{"formula": "La₂LuScO₆", "sg": "Pm, #6", "xc": "DFT-PBEsol", "mean electron effective mass [electron masses]": 0.64}
{"formula": "La5YTa2O14", "sg": "C2/m", "xc": "DFT-PBEsol", "remark": "doubtful", "mean electron effective mass [electron masses]": 1.45}
{"formula": "Sn₄Ge₂HfSiO₁₆", "sg": "Fmmm, #69", "xc": "DFT-PBE", "mean electron effective mass [electron masses]": 0.22}
{"formula": "Sb₂O₂BrI", "sg": "P4mm, #99", "case": "two-dimensional (2D) nanosheet, 2-layer-thick film", "xc": "RPBE+D3", "mean electron effective mass [electron masses]": 0.22}
{"formula": "Cs₄HfZrI₈Br₄", "sg": "C2/m, #12", "xc": "DFT-PBEsol", "remark": "doubtful", "mean electron effective mass [electron masses]": 1.11}
{"formula": "molybdic oxide-II", "sg": "P2₁/m, #11", "case": "two-dimensional (2D) nanosheet, 2-layer-thick film", "xc": "rev-vdW-DF2", "mean electron effective mass [electron masses]": 0.61}
{"formula": "In₂TeSe", "sg": "R3m, #160", "case": "two-dimensional (2D) nanosheet, 3-layer-thick film", "xc": "PW91", "mean electron effective mass [electron masses]": 0.13}
{"formula": "In4Se3S", "sg": "Pm", "case": "sheet, 2 layers", "xc": "r2SCAN+D3(BJ)", "mean electron effective mass [electron masses]": 0.19}